DFT results

## CsPbCl3 (caesium lead chloride) in Pm-3m, No. 221, on the lattice of CsPbBr3
DFT (r2SCAN) results
mean NN distance: 3.218 Å
average of the 2 shortest interatomic distances from the Cl site: 2.972 Å

## ZnGdAsO in P4/nmm, No. 129
MACE-MPA-0 (machine-learned potential) results
formation enthalpy: -1.89 eV atom⁻¹

## HfAg3KTe4 in P-43m, No. 215
MVS results
mh* (harmonic average over directions): 0.592 mₑ

## AlInS3 in R3c, No. 161, -1% biaxial strain in the (0001) plane
mBJ results
calculated band gap: 2.85 eV

## Mn2SiSe4 in I-42m, No. 121
DFT (PBEsol) results
lowest optical phonon frequency at Γ (imaginary shown as negative): 52.51 1/cm

## MnTiF6 (manganese fluorotitanate) in P-1, No. 2, -3% biaxial strain in the (010) plane
HSE12s results
remark: doubtful
electron effective mass m*: 6.90 mₑ

## IrMo4Ti5 in P4/mmm, No. 123
PET-OMAD-S (machine-learned potential) results
GH: 31.81 GPa
E_VRH: 89.96 GPa
C11: 230.9 GPa
C12: 156.2 GPa
C13: 136.8 GPa
C33: 247.9 GPa

## YGaGe in P63/mmc
hybrid DFT (HSE06) results
remark: without LO-TO splitting
ω_max(Γ): 271 1/cm

## Cu5Ni in R32, No. 155
hybrid DFT (HSE06) results
calculated band gap: 0.00 eV

## CoLaC2 in P41, No. 76
DFT (r2SCAN) results
formation enthalpy: -0.39 eV atom⁻¹

## PtCs2As2 in Cmcm, No. 63
DFT (PBEsol) results
calculated direct band gap: 0.621 eV

## SrHfSe3 (strontium hafnium selenide) in Cmcm, No. 63
MACE-MPA-0 (machine-learned potential) results
formation enthalpy: -1.55 eV atom⁻¹